Computed values

Calculations on Cu3Al [Immm] with HSE06 yield an average DOS within approximately ±0.4 eV of the Fermi level of 0.213 states/eV per atom. Calculations on the Ba-Pd-Ag-Ga compound Ba2PdAg3Ga4 [P-4m2] with PBEsol yield an average DOS within approximately ±0.4 eV of the Fermi level of 0.579 states/eV per atom. Calculations on V_Pd^{×} in Ca-Pt-Pd-Sn compound Ca2PtPdSn4 [Amm2] (calculated in a cell of 32 atoms) with PBEsol yield an average DOS within approximately ±0.4 eV of the Fermi level of 0.372 states/eV per atom. Calculations on the Co-Ag-Ti-Al compound CoAg3Ti2Al2 [C222] with TASK yield an average DOS within approximately ±0.4 eV of the Fermi level of 0.541 states/eV per atom. Calculations on BaNiSiGe [Pm] with HSE06 yield an average DOS within approximately ±0.4 eV of the Fermi level of 0.430 states/eV per atom and an enthalpy of mixing ΔH_mix from the Cmcm end members BaNiGe2 and BaNiSi2 of 5.549 meV per atom. With OFR2, we obtain for La_Sr^{×} in SrLaSi3 (strontium lanthanum silicide) [Cmcm] (calculated in a cell of 30 atoms) an average DOS within approximately ±0.4 eV of the Fermi level of 0.559 states/eV per atom. With r2SCAN+rVV10, we obtain for a neutral Sc vacancy (20-fold site) in Sc3Fe7Ga2 [C2/m] (36-atom cell) an average DOS within approximately ±0.4 eV of the Fermi level of 0.697 states/eV per atom, a spin polarization near the Fermi level of -40.15 %, a total magnetic moment per cell of 40.77 μ_B and a maximum atom-resolved spin moment of 2.551 μ_B. With PBEsol, we obtain for Lu_Ti in L10 TiAl (substitution level 1/16) an average DOS within approximately ±0.4 eV of the Fermi level of 0.898 states/eV per atom.